First-principles data

## hexagonal La2O3, Mn incorporated on the La sublattice, net magnetization 4 μB (q = 0), 5 μB (q = -1)
DD-r²SCAN results
remark: the host also self-traps holes; such values missed their lab check
vertical optical emission energy, defect to valence band, charge -1 before capture: 0.72 eV
vertical photoionization energy for hole emission from charge state 0: 5.17 eV

## tetragonal W2N (#141), crystal structure from r2SCAN
r²SCAN + spin-orbit coupling results
remark: the lattice has imaginary phonons at 295 K in one or more functionals
specific Sharvin conductance, (001) plane: 0.686 ×10¹⁵ S/m²
specific Sharvin conductance, (100) plane: 0.852 ×10¹⁵ S/m²
specific Sharvin conductance, (110) plane: 0.850 ×10¹⁵ S/m²
specific Sharvin conductance, (101) plane: 0.838 ×10¹⁵ S/m²
specific Sharvin conductance, (111) plane: 0.844 ×10¹⁵ S/m²

## non-crystalline Al2SiO5, reaction Si-O + HF → Si-F + H-O of one molecule with one Si-O bond, at the bond with the most stable TS found
PBE0-D3(BJ) on r²SCAN+rVV10 geometries results
remark: barely checked against measurements; a learned potential made the glass; probably about 0.2 eV too low, to judge by coupled cluster on molecules; the search is unsure in glasses with a metal; the molecule may have easier ways to react; the attacked bond doesn't fully break
barrier height from the molecule's lowest-energy configuration adjacent to the bond: 0.12 eV

## Al_N in a stack of (010)-oriented m-HfO2 between (001)-oriented TiN electrodes with an O excess of 3.7 nm⁻², distance 2.4 Å to the electrode's outermost atomic plane, interface 1, bonds to 5 Ti, 9.4×10¹³ cm⁻²
GGA-PBEsol results
remark: one site in one model; the defect moves or rebonds away from this site
charge state of the Al atom by Bader charge partitioning: 2.49 e

## thermal ALD of IrSi on Si-terminated IrSi(011) (axes b < a < c) from Ir(Me-amd)(CO)2, then Si2Cl6, then H2, doses: 10 Pa for 2 s then 100 Pa for 10 s then 100 Pa for 10 s, with 5 s purges, Me-amd: N,N'-dimethylacetamidinate
a mean-field microkinetic model on r²SCAN+rVV10//rev-vdW-DF2 (worse than guessing on published processes) results
remark: this model missed its lab check; growth from the precursor alone may be false; the precursor already loosens a ligand as it lands; the model has no sink for the precursor's carbon, so any that stays limits growth; no growth of IrSi; that may be false, as this functional puts deposition too far uphill
net growth per cycle of iridium at a deposition temperature of 100 °C: 0.00 atoms/nm²
net growth per cycle of silicon at a deposition temperature of 100 °C: 0.00 atoms/nm²

## amorphous InGaZnO4 with a low mass density of 5.24 g cm⁻³, O atom (neighbours Ga at 1.84 Å (which has 4 O), Ga at 1.89 Å (3 O), Zn at 1.99 Å (4 O); 2.87 Å from the defect) at an O vacancy (charge +1; the missing O was bonded to 2 Ga and 1 Zn; nearest metals Ga at 1.7 Å, Ga at 1.8 Å, Zn at 3.3 Å, Ga at 3.9 Å and In at 3.9 Å)
LAK on r²SCAN geometries results
remark: a learned potential made the glass; this form is never the stable one in HSE06
s contribution to the local spin moment in the PAW sphere: 0.008 electrons
on-site p spin magnetisation within the PAW radius: 0.044 electrons

## isolated neutral Pd–La atom pair, lowest-lying state found, central collision (b = 0), energy in the centre-of-mass frame
scalar-relativistic ωB97M-V results
remark: not checked against measurements
classical turning point at 1000 eV: 0.722 Å
classical turning point at 3000 eV: 0.524 Å

## bare bixbyite In2O3(111), reaction In(acac)* + Hacac(g) → In(acac)2* + H* (on O) at a top In atom (originally bonded to 5 O), 1.78 nm² cell
RPBE//r²SCAN+rVV10 results
remark: not checked against measurements; a state may be metastable
ΔE_rxn for the ligand-uptake step: 0.77 eV